Simulation summary

We ran GGA-PBEsol on the (0001) surface of Pb2Mo [P6_222] (5.0 Å thick) and found that its E_surf is 0.24 J/m2.

We ran r2SCAN+D3(BJ) on the neutral Nb vacancy (next to 3 C and 3 N) in Nb3CN2 [P-6m2] (24-atom supercell) and found that its DOS near E_F (about ±0.4 eV) is 0.311 states/eV per atom.